{"formula": "PdAl2", "sg": "Fm-3m, no. 225", "xc": "PBEsol", "net magnetic moment [μB per atom]": 0.0}
{"formula": "Cd5Se4I2", "sg": "P-4m2", "xc": "optB86b-vdW", "net magnetic moment [μB per atom]": 0.0}
{"formula": "K2Nb2WO9", "sg": "P3m1, no. 156", "xc": "r²SCAN", "net magnetic moment [μB per atom]": 0.0}
{"formula": "BaLaIn2", "sg": "Cmmm, no. 65", "xc": "PBE", "net magnetic moment [μB per atom]": 0.0}